formula; space group; functional; phonon-limited resistivity at 300 K [μΩ cm]
AuLi2Pd; Fm-3m, no. 225; DFT-r2SCAN; 4.2